| Compound | Symmetry | Case | Method | Remark | Result |
|---|---|---|---|---|---|
| Al4As3GaP2 | R3m, No. 160 | under +1.8% shear between [11-20] and [0001] | r²SCAN | - | hole eff. mass (directional harmonic avg.) 0.267 m₀; E_strain 0.942 meV/atom; τ_shear 0.767 GPa |
| GeSe3 | P2_1/m, No. 11 | biaxial ε_∥ = +1.6%, (001) plane | HSE | - | calculated direct band gap 0.593 eV |
| Ag5Ti2 | I4/mmm, No. 139 | uniaxial strain ε = +1.5% along [100] | EAM (force field) | - | V/N 17.5 Å^3/atom |
| L12 Ni3Pt | Pm-3m, No. 221 | uniaxial strain ε = +3% along [110] | GGA-PBEsol | - | density ρ 13.07 g/cm^3; mean nearest-neighbor separation 2.542 Å; minimum first-shell distance around Ni 2.542 Å; longest Ni bond length in the first coordination shell 2.621 Å; mean strain normal to the load axis -0.908 % |
| Br2CoH4O2 | C2/m, No. 12 | - | HSE | - | max. atomic spin moment m_s 2.675 Bohr magnetons |
| SrAuO2 | R-3m | - | r²SCAN | - | D(E) averaged from about 0.2 eV below to about 0.2 eV above E_F 1.561 states/eV per atom; mean carrier speed at the Fermi energy 1.311 10⁵ m/s; Hill-averaged shear modulus G_H 13.43 GPa; isotropic Young's modulus in the Voigt–Reuss–Hill (VRH) scheme 37.60 GPa; stiffness matrix element C11 78.73 GPa; stiffness matrix element C12 36.55 GPa |
| BiO6PSr2 | Cmc2_1, No. 36 | fixed Ca2BiPO6 cell | HSE | doubtful | hole eff. mass (directional harmonic avg.) 5.319 m₀ |
| Cd5HgS3Te3 | Cm, No. 8 | - | TPSSh | - | calculated direct band gap 0.999 eV |